Calculated properties

We ran SevenNet-0 (machine-learned potential) on tetragonal Sr2ZrSnO6 (I4/m, no. 87) and found that its lowest zone-center optical phonon frequency (negative if imaginary) is -84.33 cm⁻¹.
When orthorhombic In2GaPAs2 (Imm2, no. 44) is calculated with vdW-DF-C09, the lowest zone-center optical phonon frequency (negative if imaginary) is 46.76 cm⁻¹.
We ran r2SCAN on monoclinic ordered Sn0.5GeSi1.5N4 (Pm, no. 6) (at a pressure of 5 GPa) and found that its lowest zone-center optical phonon frequency (negative if imaginary) is 83.73 cm⁻¹, its mean electronic dielectric constant ε_∞ is 4.556 and its orientationally averaged refractive index in the long-wavelength limit is 2.135.
We ran PET-MAD-S 1.6 (machine-learned potential) on tetragonal Sc2InN3 (I4/mmm, no. 139) (-1% biaxial strain parallel to (001)) and found that its lowest zone-center optical phonon frequency (negative if imaginary) is 147.3 cm⁻¹.
When Lu2InGaO6 (P-6m2) is calculated with PBEsol, the lowest zone-center optical phonon frequency (negative if imaginary) is -73.50 cm⁻¹ and the mean electronic dielectric constant ε_∞ is 4.247.
When Ta2AsP (P-6m2) (+2% uniaxial strain along [11-20]) is calculated with SevenNet-0 (machine-learned potential), the lowest zone-center optical phonon frequency (negative if imaginary) is 106.2 cm⁻¹.
When beta-Ti3Au (-0.8% biaxial strain parallel to (001)) is calculated with r2SCAN, the lowest zone-center optical phonon frequency (negative if imaginary) is 105.8 cm⁻¹.
When orthorhombic ordered Ba0.5Sr0.5Hf0.5Ti0.5O3 (Pmm2, no. 25) is calculated with LDA, the lowest zone-center optical phonon frequency (negative if imaginary) is 70.94 cm⁻¹, the mean electronic dielectric constant ε_∞ is 5.175 and the orientationally averaged refractive index in the long-wavelength limit is 2.275.